- polar orthorhombic (Pca21) ZrO2 with Sr on 3.12% of the cation sites and Mo on 3.12% of the cation sites, stress-free, one quasi-random Zr30SrMoO64 cell: r2SCAN+rVV10 effective coordination number of O 3.3, mean bond length of O 2.134 Å
- free pair of neutral nitrogen and oxygen atoms, lowest electronic state found, relative to the separate atoms: scalar-relativistic ωB97M-V (remark: not checked against measurements) interaction energy (0.6 Å apart) 68.27 eV, interaction energy (0.7 Å apart) 29.00 eV, interaction energy (0.8 Å apart) 9.349 eV, interaction energy (0.9 Å apart) -0.675 eV, interaction energy (1 Å apart) -5.130 eV
- cubic Y2O3 (Ia-3), vacancy of O next to a vacancy of Y, in its lowest form at each charge: DD-r2SCAN (remark: not checked against measurements) relaxation volume (charge -2, Fermi level at the valence band top) 9.9 Å³, relaxation volume (charge -2, Fermi level at the conduction band bottom) 0.6 Å³
- tetragonal Hf0.5Zr0.5O2:Lu,Ta (P42/nmc, 6.25% Lu and 6.25% Ta relative to all cations), stress-free, one quasi-random Hf14Zr14Lu2Ta2O64 cell: r2SCAN+rVV10 volume per cation site 33.39 Å³